According to HSE, Co_Al in zinc blende aluminum monophosphide (remark: a charge may not be stable; this method missed its lab check) has a max. stable charge state q of 1 e. According to r²SCAN, an O atom (bonded to 3 In and 1 Zn; 3.67 Å from the defect) at an O vacancy holding one H (charge -1; as H on metal; the missing O was bonded to 3 In and 1 Zn; nearest metals In at 1.7 Å, In at 2.1 Å, In at 2.5 Å, In at 2.7 Å and Zn at 3.7 Å) in amorphous 3:1:2 indium-gallium-zinc oxide (remark: not checked against measurements; a learned potential made the glass; it may ionize in a larger cell; metals trap two of the electrons, and in HSE06 such forms are almost never as stable as charge +1; without the cell's charged background, about 0.2 eV higher per unit of positive charge; with the core hole its sign may differ) has an O 1s XPS binding energy shift (initial-state approximation) referenced to the mean of all O sites in the defect-free film of -0.41 eV and an initial-state oxygen 1s core-electron binding energy minus that of the same atom without the defect of 0.05 eV. At the rev-vdW-DF2 level, Cl in place of one Pd atom in the top plane of the Pd(111) surface (Cl relaxes off the site) (remark: this method missed its lab check on pure metals) shows an energy to replace one palladium atom with chlorine, referred to gaseous HCl less half a molecule of H2 and to solid palladium of -0.12 eV and a segregation energy relative to the equivalent site 4.5 Å below the surface (negative if this site is favored) of -2.17 eV. At the r²SCAN with HSE06 band edges level, C_O in cubic scandium sesquioxide (remark: the host's gap may be too narrow) shows a charge-state transition level (2+/+) referenced to the VBM of 2.87 eV, a charge-state transition level (2+/+) under the CBM of 2.83 eV, a charge-state transition level (-/2-) referenced to the VBM of 3.81 eV and a charge-state transition level (-/2-) under the CBM of 1.89 eV.